DFT results

With WC, we obtain for BaCaAuSb in F-43m a cell volume per atom of 29.7 Å³/atom.
Calculations on PtMo5 in Cmmm, #65 with HSE06 yield a cell volume per atom of 15.4 Å³/atom.